Simulation summary

At the GGA-PBE level, a neutral Al-on-Ga antisite (site 2 of 6) in ordered Ga0.75Al0.25Sb in No. 6 (32-atom cell) shows an average displacement of first-nearest-neighbor atoms away from the defect site of 0.004 Å and a maximum host-atom displacement Δr_max of 0.006 Å.
According to LDA, a neutral missing Hf atom (site 2 of 2) in ZrHf2CN2 in No. 44 (under -1% of biaxial strain in the (001) plane (on the ordered crystal's own axes), 30-atom cell) has an average displacement of first-nearest-neighbor atoms away from the defect site of 0.109 Å and a maximum host-atom displacement Δr_max of 0.127 Å.
According to GGA-PBEsol, a neutral missing Ti atom in ordered Zr0.5Ti0.5O2 in No. 26 (24-atom cell) has an average displacement of first-nearest-neighbor atoms away from the defect site of 0.323 Å and a maximum host-atom displacement Δr_max of 1.130 Å.
According to r²SCAN, a neutral missing N atom in Zr3CN2 in No. 139 (30-atom cell) has an average displacement of first-nearest-neighbor atoms away from the defect site of 0.077 Å and a maximum host-atom displacement Δr_max of 0.093 Å.
At the LDA level, a neutral missing Al atom (site 4 of 5) in Al5GaP3Sb3 in No. 1 (24-atom cell) shows an average displacement of first-nearest-neighbor atoms away from the defect site of -0.318 Å and a maximum host-atom displacement Δr_max of 0.561 Å.
At the GGA-PBE level, a neutral missing O atom in tetragonal palladous oxide (32-atom cell) shows an average displacement of first-nearest-neighbor atoms away from the defect site of -0.172 Å and a maximum host-atom displacement Δr_max of 0.178 Å.
At the GGA-PBE level, a neutral Ti-on-Sn antisite (site 1 of 2) in Sn3TiO8 in No. 21 (36-atom cell) shows an average displacement of first-nearest-neighbor atoms away from the defect site of -0.081 Å and a maximum host-atom displacement Δr_max of 0.092 Å.
According to LDA, a neutral Na-on-Nb antisite (site 2 of 2) in NaLiNb2O6 in R3 (40-atom cell) has an average displacement of first-nearest-neighbor atoms away from the defect site of 0.218 Å and a maximum host-atom displacement Δr_max of 0.416 Å.
At the GGA-PBEsol level, a neutral Sb-on-Al antisite in ordered In0.5Al0.5Sb in No. 160 (28-atom cell) shows an average displacement of first-nearest-neighbor atoms away from the defect site of 0.235 Å and a maximum host-atom displacement Δr_max of 0.307 Å.
At the GGA-PBEsol level, a neutral missing N atom (next to 4 Si) in ordered Ge0.5Si2.5N4 in No. 166 (28-atom cell) shows an average displacement of first-nearest-neighbor atoms away from the defect site of 0.030 Å and a maximum host-atom displacement Δr_max of 0.048 Å.
According to GGA-PBE, a neutral Hg vacancy in stannite Cu2HgSiTe4 in I-42m (32-atom cell) has an average displacement of first-nearest-neighbor atoms away from the defect site of -0.239 Å and a maximum host-atom displacement Δr_max of 0.252 Å.
According to GGA-PBE, a neutral N vacancy in Al3InN4 in P-43m (32-atom cell) has an average displacement of first-nearest-neighbor atoms away from the defect site of 0.014 Å and a maximum host-atom displacement Δr_max of 0.417 Å.
At the r²SCAN level, a neutral missing Ta atom in TaSiC2 in No. 156 (36-atom cell) shows an average displacement of first-nearest-neighbor atoms away from the defect site of 0.148 Å and a maximum host-atom displacement Δr_max of 0.454 Å.
At the GGA-PBE level, a neutral Ti-on-Ta antisite (site 1 of 2) in Ta2NbTi2C5 in No. 8 (30-atom cell) shows an average displacement of first-nearest-neighbor atoms away from the defect site of -0.014 Å and a maximum host-atom displacement Δr_max of 0.019 Å.
According to GGA-PBE, a neutral C vacancy (site 4 of 4) in ZrSi5C6 in R3 (24-atom cell) has an average displacement of first-nearest-neighbor atoms away from the defect site of 0.210 Å and a maximum host-atom displacement Δr_max of 0.281 Å.
At the GGA-PBEsol level, a neutral missing P atom in Li4PH in No. 15 (24-atom cell) shows an average displacement of first-nearest-neighbor atoms away from the defect site of 0.018 Å and a maximum host-atom displacement Δr_max of 0.222 Å.
According to r²SCAN, a neutral Ag vacancy (next to 8 Ag and 4 Au) in AuAg9InSn in P4mm (24-atom cell) has an average displacement of first-nearest-neighbor atoms away from the defect site of -0.049 Å and a maximum host-atom displacement Δr_max of 0.077 Å.
At the GGA-PBEsol level, a neutral Li-on-Hg antisite in B2 HgLi (32-atom cell) shows an average displacement of first-nearest-neighbor atoms away from the defect site of 0.068 Å and a maximum host-atom displacement Δr_max of 0.068 Å.
At the GGA-PBE level, a neutral missing Ag atom (site 1 of 2) in AgLi in No. 156 (36-atom cell) shows an average displacement of first-nearest-neighbor atoms away from the defect site of -0.032 Å and a maximum host-atom displacement Δr_max of 0.052 Å.
At the GGA-PBE level, a neutral Mo vacancy (site 2 of 2) in TaW2Mo2N5 in P3m1 (40-atom cell) shows an average displacement of first-nearest-neighbor atoms away from the defect site of 0.041 Å and a maximum host-atom displacement Δr_max of 0.155 Å.
According to GGA-PBEsol, a neutral missing O atom (site 7 of 8) in VTi3O8 in No. 1 (36-atom cell) has an average displacement of first-nearest-neighbor atoms away from the defect site of 0.111 Å and a maximum host-atom displacement Δr_max of 0.223 Å.
According to PBE+D3(BJ), a neutral missing S atom (site 3 of 3) in ordered W0.25Mo0.75S0.75Se1.25 in No. 156 (36-atom cell) has an average displacement of first-nearest-neighbor atoms away from the defect site of 0.009 Å and a maximum host-atom displacement Δr_max of 0.103 Å.
At the PBE+D3(BJ) level, a neutral Se vacancy (site 2 of 3) in In2Ga2SSe3 in P3m1 (under +1% of biaxial strain in the (0001) plane (on the ordered crystal's own axes), 32-atom cell) shows an average displacement of first-nearest-neighbor atoms away from the defect site of -0.138 Å and a maximum host-atom displacement Δr_max of 0.138 Å.
At the r2SCAN+D3(BJ) level, a neutral missing Te atom in WTaS3Te in No. 156 (24-atom cell) shows an average displacement of first-nearest-neighbor atoms away from the defect site of -0.089 Å and a maximum host-atom displacement Δr_max of 0.112 Å.
At the r²SCAN level, a neutral missing Cu atom (site 3 of 3) in Sn2Cu5Ag in No. 25 (32-atom cell) shows an average displacement of first-nearest-neighbor atoms away from the defect site of -0.014 Å and a maximum host-atom displacement Δr_max of 0.364 Å.
According to rVV10, a neutral Se-on-Pd antisite (site 1 of 2) in PdSeS in P21/c (24-atom cell) has an average displacement of first-nearest-neighbor atoms away from the defect site of 0.180 Å and a maximum host-atom displacement Δr_max of 0.218 Å.
At the PBE+D3(BJ) level, a neutral missing In atom (next to 1 In and 3 S) in ordered InSe0.5S0.5 in No. 187 (32-atom cell) shows an average displacement of first-nearest-neighbor atoms away from the defect site of 0.134 Å and a maximum host-atom displacement Δr_max of 1.223 Å.
According to r²SCAN, a neutral missing Bi atom in BiMgK in No. 129 (24-atom cell) has an average displacement of first-nearest-neighbor atoms away from the defect site of -0.100 Å and a maximum host-atom displacement Δr_max of 0.107 Å.
At the rVV10 level, a neutral missing Te atom (site 6 of 7) in ordered WSe0.25Te1.75 in No. 156 (36-atom cell) shows an average displacement of first-nearest-neighbor atoms away from the defect site of -0.255 Å and a maximum host-atom displacement Δr_max of 0.290 Å.
At the GGA-PBEsol level, a neutral missing In atom in ordered In0.5GaAl0.5O3 in No. 146 (40-atom cell) shows an average displacement of first-nearest-neighbor atoms away from the defect site of 0.106 Å and a maximum host-atom displacement Δr_max of 0.326 Å.
At the GGA-PBE level, a neutral missing Nb atom in Co4NbTi in No. 216 (24-atom cell) shows an average displacement of first-nearest-neighbor atoms away from the defect site of -0.042 Å and a maximum host-atom displacement Δr_max of 0.353 Å.
According to GGA-PBEsol, a neutral Zr-on-Hf antisite (site 1 of 2) in ordered Hf0.75Zr0.25O2 in No. 25 (48-atom cell) has an average displacement of first-nearest-neighbor atoms away from the defect site of 0.009 Å and a maximum host-atom displacement Δr_max of 0.009 Å.